formula  system  theory  result
the gas-phase insertion Pt(CH3)2(CO)2 + SiF2 → Pt(SiF2CH3)(CH3)(CO)2  -  ωB97X-D3(BJ)  Hirshfeld partial charge on Pt in the reaction product 0.18 e; Hirshfeld partial charge on Si in the reaction product 0.34 e
gas-phase oxidative addition Pt(acac)2 + CH4 → PtH(acac)2(CH3)  acac: acetylacetonate  ωB97X-D3(BJ)  Hirshfeld partial charge on Pt in the reaction product 0.56 e